AgAlTe2 (I-42d), +2.25% biaxial strain in the (001) plane, other dimensions held | PBE+D3(BJ) | m_h* (harmonic average over directions): 0.274 m_0 | E_strained − E_unstrained: 9.881 meV/atom | mean in-plane stress (negative in compression): 2.180 GPa